Computed values

When Sc3Zn9Al2 (No. 12) is calculated with TM, the electronic density of states near the Fermi level (within about 0.4 eV) is 0.449 states/eV per atom.

We ran DFT-HSE06 on lead at the aluminum position (next to 6 Al, 2 Fe and 4 La) in LaFeAl4 (No. 51) (1/16 substitution) and found that its energy of substitution is 0.37 eV.